DFT results

1. G-phase Al12Mn, lead incorporated on the manganese sublattice, 1 out of 4: DFT (LDA) average DOS within approximately ±0.4 eV of the Fermi level 0.378 states/eV per atom
2. Cu2Ni2Co in #107: DFT (r2SCAN) average DOS within approximately ±0.4 eV of the Fermi level 0.874 states/eV per atom, degree of spin polarisation around E_F -62.84 %, maximum spin magnetic moment on a single atom 1.959 μ_B
3. PdSr3Ba in #221, cesium incorporated on the barium sublattice, 1 out of 8: optB88-vdW average DOS within approximately ±0.4 eV of the Fermi level 0.830 states/eV per atom
4. HfRuPdGa in I-4m2, neutral Ga vacancy, 32-atom cell: hybrid DFT (HSE06) average DOS within approximately ±0.4 eV of the Fermi level 0.302 states/eV per atom
5. V7Ni in I4/mmm, Co substituting for Ni, 1 in 4: DFT-PBEsol average DOS within approximately ±0.4 eV of the Fermi level 1.098 states/eV per atom
6. Ti3Ta2NbRu6 in I4/mmm, neutral Nb-on-Ta antisite, 24-atom cell: hybrid DFT (HSE06) average DOS within approximately ±0.4 eV of the Fermi level 0.705 states/eV per atom
7. RhY6Te2 in #157, neutral antisite yttrium on the tellurium sublattice, supercell size: 27 atoms: DFT (r2SCAN) average DOS within approximately ±0.4 eV of the Fermi level 0.904 states/eV per atom
8. Fe13Ge3 in Pm-3m: v2-sregTM average DOS within approximately ±0.4 eV of the Fermi level 0.857 states/eV per atom, degree of spin polarisation around E_F -19.13 %, maximum spin magnetic moment on a single atom 2.451 μ_B
9. Ca3InO in Pm-3m, Na substituting for Ca, 8.33% Na: DFT (r2SCAN) average DOS within approximately ±0.4 eV of the Fermi level 0.467 states/eV per atom
10. RuAg6Pd2 in Immm: DFT-PBEsol average DOS within approximately ±0.4 eV of the Fermi level 0.708 states/eV per atom, degree of spin polarisation around E_F -41.69 %, maximum spin magnetic moment on a single atom 1.466 μ_B
11. AuCoFe2N in #123: OFR2 average DOS within approximately ±0.4 eV of the Fermi level 0.829 states/eV per atom, degree of spin polarisation around E_F -63.24 %, maximum spin magnetic moment on a single atom 2.475 μ_B, enthalpy of mixing ΔH_mix from the Pm-3m end members Co3AuN and Fe3AuN -5.867 meV per atom
12. CaPt3B in P-6m2, Ga substituting for B, 1 in 6: DFT (LDA) average DOS within approximately ±0.4 eV of the Fermi level 0.256 states/eV per atom